First-principles data

We ran RPBE on a DyMg2In3(110) slab (P4/mmm) (slab: large) and found that its DFT-RPBE adsorption energy E_ads of Cl is -1.94 eV, its ΔE_ads(OH) at the RPBE level is -1.33 eV and its DFT-RPBE adsorption energy of atomic chlorine minus that of OH is -0.609 eV.
When eta2-CuAl (C2/m) is calculated with RPBE, the DFT-RPBE adsorption energy E_ads of Cl is -1.305 eV.
We ran RPBE on a Cu2TiGa(110) slab (Fm-3m) (slab: large) and found that its DFT-RPBE adsorption energy E_ads of Cl is -1.83 eV, its ΔE_ads(OH) at the RPBE level is -1.21 eV and its DFT-RPBE adsorption energy of atomic chlorine minus that of OH is -0.622 eV.
When a MgCu4Sn(110) slab (F-43m) is calculated with RPBE, the DFT-RPBE adsorption energy E_ads of Cl is -1.27 eV, the ΔE_ads(OH) at the RPBE level is -0.53 eV and the DFT-RPBE adsorption energy of atomic chlorine minus that of OH is -0.74 eV.